Task: estimate the MACE-MPA-0 (machine-learned potential) result for Pt4AgTi3Cu2 intermetallic (space group Pmmm, orthorhombic) (remark: doubtful: the cell and its end members may not have kept one structure).
Answer: enthalpy of mixing ΔH_mix from the Pmmm end members Pt4AgCu5 and Pt4AgTi5 -92.43 meV per atom

Task: estimate the MS-PBEl result for Pt4AgTiCu4 intermetallic (space group Pmmm, orthorhombic) (remark: doubtful: it includes the strain energy of another functional's geometry).
Answer: enthalpy of mixing ΔH_mix from the Pmmm end members Pt4AgCu5 and Pt4AgTi5 -118.2 meV per atom